Calculations on trigonal ordered Zr0.5Ti0.5Cl3 in No. 162 with rev-vdW-DF2 yield an atomic volume of 24.9 Å³ per atom.
With rigid-ion Morse (force field), we obtain for trigonal Ba2SrTi3O9 in No. 156 (remark: doubtful) an atomic volume of 12.6 Å³ per atom.
Calculations on monoclinic ordered NbAs0.5P0.5 in No. 8 with DFT (PBE) yield an atomic volume of 16.8 Å³ per atom.
With PBE+D3(BJ), we obtain for monoclinic VSnTe4 in No. 10 an atomic volume of 27.5 Å³ per atom.